Computed values

Crystal, Space group, Case, Theory, Remark, ¹⁷⁷Hf A-tensor eigenvalue of smallest magnitude [MHz], ¹⁷⁷Hf HFC principal value A_ii (second largest in magnitude) [MHz], ¹⁷⁷Hf principal hyperfine coupling constant (largest in magnitude) [MHz]
monoclinic HfO2, P21/c, "Si on Hf's site next to interstitial N, charge 0, spin 1/2, about C1 symmetry, nucleus: Hf with 6 O at 2.03 to 2.21 Å and 1 N at 2.32 Å, 2.32 Å from the atom with the most spin", HSE06, this charge is never the stable one; the isotropic part lacks core polarization, -11.2, -13.1, -15.3